MGGAC run on monoclinic PbGeAl2F10 [C2] (remark: doubtful) finished: hole mass (harmonic mean over directions) = 4.126 m_e
PBEsol run on LaSeCl [Pnma] finished: volume = 24 Å³/atom
MACE-MPA-0 (machine-learned potential) run on FeNi3S4 [P-43m] finished: formation energy = -0.4 eV/atom
r2SCAN run on orthorhombic In4AlP3As2 [Imm2], in the unit cell of Ga4AlP3As2 finished: mean distance to the nearest neighbour = 2.354 Å, mean distance from the In site to its 4 nearest neighbours = 2.442 Å
rev-vdW-DF2 run on trigonal W2TiMoS8 [P3m1], +1.6% equibiaxial strain in (0001), other strain components zero finished: energy relative to the unstrained cell = 7.540 meV/atom, mean in-plane stress, positive in tension = 4.016 GPa
r²SCAN+rVV10 run on triclinic Se2S [P1], -1.2% equibiaxial strain in (001) finished: energy relative to the unstrained cell = 0.767 meV/atom, mean in-plane stress, positive in tension = -0.272 GPa
EAM (force field) run on WPt4 [I4/m] finished: bulk modulus = 222 GPa
MACE-MPA-0 (machine-learned potential) run on PtPdSi2 [P21/m], -3% biaxial strain in the (100) plane, other dimensions held finished: energy relative to the unstrained cell = 37.22 meV/atom, mean in-plane stress, positive in tension = -14.90 GPa
HSE06 run on SrPdTl [P-62m] finished: shear modulus (Hill average) = 21.32 GPa, Young's modulus (Hill average) = 55.93 GPa, elastic constant C11 = 73.33 GPa, elastic constant C12 = 37.42 GPa, elastic constant C13 = 39.46 GPa, elastic constant C33 = 66.95 GPa
LDA run on tetragonal K2MnFCl4 [P4/mmm] finished: net magnetic moment = 0.5 μB/atom
MACE-MPA-0 (machine-learned potential) run on rhombohedral Mn2CrGeS6 [R3], ε_[0001] = +3%, uniaxial finished: volume = 18 Å³/atom
PBEsol+DMFT run on rhombohedral VMn3Se6 [R-3] finished: largest lasting moment of a d shell in the paramagnet = 4.064 μB, largest instantaneous moment of a d shell = 4.167 μB
r²SCANh run on monoclinic Li5AsO5 [C2/m] finished: computed smallest direct gap = 4.805 eV
r2SCAN run on Mn2Mg5Ga [Pbam] finished: formation energy = 0.0 eV/atom
r2SCAN run on rhombohedral BaLi2Ga [R-3m], in the unit cell of BaCu2Ga finished: computed band gap = 0.0 eV
HSE06 run on monoclinic BaSr2MgTe4 [P2/m], P2/m-type order, 46% pairs of dissimilar atoms finished: lattice constant a = 8.126 Å, lattice constant b = 4.674 Å, lattice constant c = 8.131 Å, density = 4.834 g/cm³, mean distance to the nearest neighbour = 3.244 Å
MACE-MPA-0 (machine-learned potential) run on cubic Rh3Ga [Fm-3m] (remark: without LO-TO splitting) finished: highest zone-center phonon frequency = 166 cm-1
PBEsol run on tetragonal YCu2O4 [I41/a], +3% equibiaxial strain in (001) finished: density of states within about 0.4 eV of the Fermi level = 0.396 states/eV per atom, spin polarisation near the Fermi level = 22.04 %, largest spin moment on one atom = 0.235 μB, energy relative to the unstrained cell = 14.70 meV/atom, mean in-plane stress, positive in tension = 7.335 GPa
PBEsol run on tetragonal La2Ni2SnSiAs2 [P4mm], -1% equibiaxial strain in (001) finished: volume = 21 Å³/atom
mBEEF run on hexagonal Ti4MoCN2 [P-6m2] finished: density of states within about 0.2 eV of the Fermi level = 0.531 states/eV per atom
LAK run on Sc3InO [Pm-3m] finished: density of states within about 0.2 eV of the Fermi level = 0.727 states/eV per atom
r2SCAN run on hexagonal RuNi3SiGe [P-6m2] finished: density = 8.758 g/cm³, mean distance to the nearest neighbour = 2.359 Å, lattice constant a = 4.057 Å, lattice constant c = 5.025 Å, mean distance from the Ru site to its 11 nearest neighbours = 2.561 Å
AM05 run on tetragonal Li2CaGeSe4 [I-42m] finished: hole mass (harmonic mean over directions) = 0.531 m_e
WC run on monoclinic lead nickel tungstate [C2/m] (remark: doubtful: it includes the strain energy of another functional's geometry) finished: formation energy = -1.6 eV/atom